Computed values

compound, case, theory, remark, "ΔEB(Hf 4f) relative to HfF4 vapor (solid referred to the Fermi level, vapor to the vacuum level) [eV]"
TiN(001)/a-HfO2/TiN(001) stack, Hf atom (bonded to 5 O at 2.05 to 2.48 Å and 1 N at 2.33 Å; 1.8 Å from the defect's centre; 2.4 Å into the amorphous HfO2 from the electrode's outer plane) at an O vacancy (2.0 Å into the amorphous HfO2 from the electrode's outer plane) in a stack, PBEsol ΔSCF on r2SCAN geometries, "atoms' shifts narrowly missed their lab check; one small model of the interface; the stack has a lower, rebuilt form; a final state screened by an electron from the metal, up to 1 eV under the poorly screened one; the oxide's binding energies are probably too high", -8.71